{"formula": "amorphous InGaZnO₄", "case": "Zn atom (bonded to 5 O; 3.69 Å from the defect) at an O vacancy holding two H (charge +2; as one H on metal and a hydroxyl; the missing O was bonded to 3 In and 1 Ga; nearest metals In at 2.1 Å, In at 2.2 Å, Ga at 2.3 Å, In at 2.4 Å and Ga at 3.4 Å)", "xc": "HSE06 on r2SCAN geometries", "remark": "such values missed their lab check; a learned potential made the glass", "quadrupole coupling C_Q of ⁶⁷Zn [MHz]": -23.4}